Calculated properties

Compound  Space group  Case  Theory  Remark  Result
gaseous SiCl3OCH(CH3)2  -  -  PBE0-D3(BJ)  -  longest Si-Cl bond length 2.04 angstrom
amorphous In-Ga oxide (In:Ga = 1:2)  -  O atom (bonded to 1 In and 2 Ga; to 1 In and 3 Ga without the defect; 3.40 Å from the defect) at interstitial H (charge -1; as a hydroxyl; nearest metals Ga at 2.3 Å, Ga at 2.6 Å, Ga at 2.7 Å, In at 2.8 Å and Ga at 3.1 Å)  HSE06 on r²SCAN geometries  such values missed their lab check; a learned potential made the glass; metals trap two of the electrons, and in HSE06 such forms are almost never as stable as charge +1; includes a lasting rearrangement of the glass  ¹⁷O QCC (C_Q) 5.04 MHz
otherwise H-covered 4H-SiC(000-1)  -  reaction SiHCl3(g) → SiHCl2* + Cl* (dissociative adsorption) at two neighbouring top atoms (bare C and bare C), 0.98 nm² cell  transition-state theory on RPBE//r²SCAN+rVV10  r2SCAN+rVV10 missed its lab check on barriers; a spin crossing wasn't calculated; its electronic state is in doubt  log10 of the reaction rate per free site in s⁻¹ from the gas at 1 Torr and 1100 °C -2.4; log10 of the reaction rate per free site in s⁻¹ from the gas at 1 Torr and 1350 °C -1.6; log10 of the reaction rate per free site in s⁻¹ from the gas at 1 Torr and 1600 °C -1.0
zinc-blende SiC (3C, F-43m) with 3.7% P substitution on the C sublattice (1.8×10²¹ dopants/cm³)  -  periodically repeated neutral dopants, lattice constants fixed at the undoped r2SCAN values, no SOC  DFT-r2SCAN  not checked against measurements  number of conduction-band electrons per donor 1
second intermediate in the aqueous cleavage of the Si-Ge bond of Si(GeH3)2(OH)-GeH3 (a cluster model of SiGe) by water  -  3 further explicit waters, in pure water, associative path; at this point: adduct  ωB97M-V/SMD//B3LYP-D4  -  Wiberg bond index (WBI) for the Si-Ge bond to the departing group 0.77; IAO partial charge of the central Si 0.84 e; q_IAO(leaving Ge) 0.02 e
*Mo(NH3)F5 → *Mo(NH2)(HF)F4 on β-Mo2N(001) (Mo/N termination)  -  -  rev-vdW-DF2  this method missed its lab check; a reactant or product has no intact minimum; further bonds break past the saddle  barrier height from the adsorbed reactant to the transition state 0.66 eV
Al3Sc  Pm-3m  free-standing 1.16 nm diameter [110] nanowire, 36 atoms per repeat, as Al27Sc9  PBEsol on rescaled r²SCAN geometries  -  density of states at the Fermi level 0.743 states/(eV atom)
gas-phase reaction IrCp(CO)(NH3) → IrCp(NH3) + CO  -  -  a collision-limit estimate on ωB97M(2)//PBE0-D3(BJ)  not checked against measurements  log10 of the upper limit to the high-pressure-limit rate constant (s⁻¹) at 200 °C -12.5; log10 of the upper limit to the high-pressure-limit rate constant (s⁻¹) at 300 °C -7.0; log10 of the upper limit to the high-pressure-limit rate constant (s⁻¹) at 400 °C -3.1
the gas-phase dissociative electron attachment e⁻ + InMe2(CH2tBu) → InMe2 + CH2tBu⁻  -  -  PBE0-D3(BJ)//ωB97X-D3(BJ)  not checked against measurements  0 K thermochemical threshold energy 2.52 eV
clean Cu(100)  -  ordered monolayer of the amine C18H39N (R-NH2 → RNH2*, R = octadecyl), surface density 4.51 molecules per nm², 2 in each cell  BEEF-vdW on rev-vdW-DF2 geometries  not checked against measurements  reaction energy per molecule relative to the uncoated surface and gas-phase molecules (negative = favorable) -1.49 eV; Φ_bare 4.73 eV
scission of IrF6* into IrF5* and F* on the (011) face of IrSi terminated by Si (axes b < a < c)  -  -  harmonic transition-state theory on RPBE//rev-vdW-DF2  it probably has a faster way to split; the saddle is mainly another motion than the bond's breaking  log10(k1/s⁻¹), forward step, T = 200 °C 9.3; log10(k1/s⁻¹), forward step, T = 300 °C 9.8; log10(k1/s⁻¹), forward step, T = 400 °C 10.2; log10 kb (s⁻¹ per site, unit coverages) at 300 °C -9.9; reactive sticking coefficient at 300 °C (log10) 0.0
HfSiO4 glass  -  reaction Hf-O + H2O → Hf-OH + H-O of one molecule with one Hf-O bond, one representative bond, d(Hf–O) = 2.07 Å, forming ∠Hf–O–Hf = 98° and 138°, attacked Hf bound to 6 O, leaving O to 3 Hf  rev-vdW-DF2 on r²SCAN+rVV10 geometries  barely checked against measurements; a learned potential made the glass; other bonds change too; probably about 0.2 eV too low, to judge by coupled cluster on molecules; the search is unsure in glasses with a metal; the attacked bond doesn't fully break  relative TS energy ΔETS (w.r.t. the gas-phase reactant and guest-free glass) 0.36 eV
gas-phase dissociation Ru(CO)4(CNMe) → Ru(CO)4 + CNMe  -  CNMe: methyl isocyanide  B2GP-PLYP-D3(BJ)//ωB97X-D3(BJ)  not checked against measurements  bond dissociation energy at 0 K 1.76 eV
step in which adsorbed CHCHCHCCHCHC and adsorbed O react to give adsorbed CCHCHCCHCHC and adsorbed OH on Rh(211)  -  -  RPBE//rev-vdW-DF2  not checked against measurements  reaction energy for separately adsorbed reactants and products -0.70 eV
clean (-111) facet of m-ZrO2  -  etch step *ZrBr + HBr(g) → *ZrBr-Br + H (on 1 O) (HBr splitting its H-Br bond; once the site has reacted with 1 HBr), A = 1.33 nm² per surface cell  HSE06-D3(BJ)//r²SCAN+rVV10  not checked against measurements; a barrierless path may exist; a higher saddle may lie on the way; other bonds change too; the product isn't quite the equation's; the saddle covers only a later part of the step; the saddle covers only part of the step  barrier height for the reverse reaction 0.74 eV
dried a-SiO2 slab with a free OH coverage of 1.4 nm⁻² and strained Si exposed at the surface  -  C atom (bonded to 3 H and Al; one of 2 alike) of intact adsorbed AlMe2Cl, adsorbed at a surface density of 0.69 × 10¹⁴ per cm²  r²SCAN ΔSCF on r²SCAN+rVV10 geometries  its lab check passed, but had no case like this; one small patch, and a learned potential made the glass; the surface is metastable, as it has a lower form; at best metastable, as a reacted form is lower  C 1s XPS peak position on a binding-energy scale zeroed at the adsorbate-free surface's vacuum level and calibrated with one measured line 289.41 eV